DFT results

| formula | symmetry | system | functional | remark | result |
|---|---|---|---|---|---|
| α-GaN | - | (O$_\text{N}$–V$_\text{N}$) defect complex, charge +1, spin 1/2, about Cs symmetry, nucleus: N with 4 Ga at 1.93 to 1.97 Å, 3.61 Å from the atom with the most spin, mean of 2 alike | r2SCAN on HSE06 geometries | - | ¹⁴N nuclear quadrupole coupling constant -0.45 MHz; N↑ − N↓ in the atom's Voronoi cell 0.025 electrons |
| hexagonal BN | - | (B$_\text{N}$–N$_\text{B}$) defect complex, at the measured lattice, charge +1, spin 1/2, about Cs symmetry, nucleus: N with 3 B at 1.41 to 1.46 Å, 2.92 Å from the atom with the most spin | r2SCAN on HSE06 geometries | - | ¹⁴N nuclear quadrupole coupling constant -1.06 MHz; N↑ − N↓ in the atom's Voronoi cell 0.063 electrons |
| wurtzite AlN | P63mc | Ti on Al's site next to Zr on Al's site, charge -1, spin 1/2, about Cs symmetry, nucleus: N with 3 Al at 1.87 to 1.89 Å, 1 Ti at 2.09 Å and 1 Zr at 2.59 Å, 2.59 Å from the atom with the most spin | DD-PBE0 on HSE06 geometries | the ground state is unsure; the sign means little, as η is near 1 | ¹⁴N nuclear quadrupole coupling constant 0.80 MHz |